| Formula | Space group | Method | Size of the longitudinal piezoelectric coefficient d along c [pC/N] |
|---|---|---|---|
| DyBO3 | P212121 | r2SCAN, for one domain at 0 K | 0.0 |